crystal, system, functional, remark, "Hf 4f7/2 core ionization energy (relative to the vacuum level of the surface with no adsorbate, calibrated using one experimental peak) [eV]"
(1̄11)-oriented monoclinic HfO₂ after surface hydroxylation (2.3 × 10¹⁴ terminal and 2.3 × 10¹⁴ bridging OH groups/cm²), "surface Hf atom (bonded to 6 O, and to N of the adsorbate; 1.8 Å below the adsorbate-free surface's top heavy atom; one of 2 alike) beside the adsorbed product of the step O-Hf(NMe2)3* + O3 → O-Hf(NMe2)2(NMeCH2-OOOH)* (earlier: Hf(NMe2)4 binds at O-H and loses NMe2 as HNMe2), 0.76 nm⁻² coverage", r²SCAN ΔSCF on r²SCAN+rVV10 geometries, "its lab check passed, but had no case like this; its calibration, in a metal, may not carry over; the product may have lower forms; less sure for a transition metal in a compound", 21.36